Calculated properties

[DFT (r2SCAN)] GaF3 in Cmcm: density of states effective mass for electrons = 0.52 m₀, conduction-band effective DOS at 300 K = 9.3e+18 per cm³, energy separation to the next conduction band = 2.51 eV, effective hole mass = 11 m₀, m*_DOS,h = 11 m₀, effective density of states for holes at T = 300 K = 9.1e+20 per cm³
[DFT (r2SCAN)] Rh2Pt3 in I4/mmm: minimum rhodium–platinum bond distance d_min = 2.73 Å
[r²SCAN+rVV10] CoGeTe3 in R-3: C11 = 136 GPa, C12 = 38.3 GPa, C13 = 13.9 GPa, C33 = 29.3 GPa, C44 = 7.2 GPa, C14 = -0.7 GPa
[hybrid DFT (HSE06)] Ni2Rh4Pt3 in C2/m: calculated band gap Eg = 0.00 eV
[r²SCAN+rVV10] Cs3ReCl8 in P6_3mc: saturation magnetic polarisation Js = 0.061 T
[DFT (r2SCAN)] NaBa3PdO6 in R-3c: mean atomic volume = 15.9 Å^3/atom
[DFT (r2SCAN)] Ba3Sc2NbO9 in P-3m1: bulk modulus K = 147 GPa
[r²SCAN+rVV10] CH5FO4PSc in P212121: energy above the convex hull = 32 meV/atom, cohesion energy = 4.87 eV atom⁻¹, crystallographic density Dx = 2.29 g cm⁻³
[r²SCAN+rVV10] ordered CaTe0.25Se0.75 in P2/c: electron mass 5° off the [101] direction = 0.39 m₀, electron mass transverse to that direction = 0.40 m₀
[hybrid DFT (HSE06)] MgCr2V2S8 in Imm2: calculated minimum direct band gap = 0.79 eV
[DFT (r2SCAN)] ordered Ag3In0.2Ga0.8 in P4/mmm: absorptive part ε2 of the interband dielectric function averaged from 800 to 2500 nm = 27
[r²SCAN+rVV10] CsAuS2 in P4/mbm: density of states effective mass for electrons = 2.2 m₀, conduction-band effective DOS at 300 K = 8.4e+19 per cm³, energy separation to the next conduction band = 0.00 eV, effective hole mass = 1.2 m₀, m*_DOS,h = 2.1 m₀, effective density of states for holes at T = 300 K = 7.4e+19 per cm³
[DFT (r2SCAN)] rhombohedral NdAlO3: density of states effective mass for electrons = 1.6 m₀, conduction-band effective DOS at 300 K = 4.9e+19 per cm³, energy separation to the next conduction band = 0.00 eV, effective hole mass = 1.9 m₀, m*_DOS,h = 5.5 m₀, effective density of states for holes at T = 300 K = 3.3e+20 per cm³
[r²SCAN+rVV10] C6H24N4O8 in P-1: minimum hydrogen–oxygen bond distance d_min = 0.98 Å, minimum hydrogen–nitrogen bond distance d_min = 1.02 Å, minimum carbon–hydrogen bond distance d_min = 1.09 Å, minimum carbon–nitrogen bond distance d_min = 1.47 Å
[r²SCAN+U] FrMn2O4 in P-1: E_form = -1.81 eV atom⁻¹
[DFT (r2SCAN)] TaVB in Pnma: (ρλ)_max (worst transport axis) = 21.0 ×10⁻¹⁶ Ω m²